DFT results

| formula | space group | theory | remark | formation energy [eV per atom] |
|---|---|---|---|---|
| NbCrB8 | C2/m, no. 12 | AM05 | - | -0.2 |
| V2MoO6 | P42/mnm, no. 136 | WC | doubtful: it includes the strain energy of another functional's geometry | -2.4 |
| Ag8Sn3 | C2/m, no. 12 | optB88-vdW | doubtful: it includes the strain energy of another functional's geometry | 0.1 |
| ZrNb5Ir2 | P-4m2, no. 115 | DFT-LDA | doubtful: it includes the strain energy of another functional's geometry | -0.4 |
| Ca2AlGeP | P21/m, no. 11 | r2SCAN meta-GGA | - | -0.9 |
| MgAg2SiSSe3 | Cm, no. 8 | DFT (PBEsol) | - | -0.5 |
| Sc3CoCu2 | P4/mmm, no. 123 | DFT-LDA | doubtful: it includes the strain energy of another functional's geometry | -0.3 |
| AuInTe2 | I-42m, no. 121 | optPBE-vdW | doubtful: it includes the strain energy of another functional's geometry | -0.2 |
| FeNiGe | P-62m, no. 189 | DFT (PBEsol) | - | -0.2 |
| Ti2TaFe | P4/mmm, no. 123 | r2SCAN meta-GGA | - | -0.1 |
| BiSb2Au3F18 | Immm, no. 71 | PET-MAD-S 1.6 (machine-learned potential) | - | -1.9 |
| Zr2PdPtGe2 | Pmc21, no. 26 | WC | doubtful: it includes the strain energy of another functional's geometry | -1.0 |
| Hf2TiMoSi2 | P21/m, no. 11 | DFT (PBEsol) | - | -0.8 |
| ordered Ba0.25Sr0.75S | P63/mmc, no. 194 | r2SCAN meta-GGA | - | -2.3 |
| Ga4TeSe3 | P63mc | SevenNet-l3i5+D3(BJ) (machine-learned potential) | - | -0.5 |
| Zn5In2Te8 | I-4m2, no. 119 | DFT-LDA | doubtful: it includes the strain energy of another functional's geometry | -0.2 |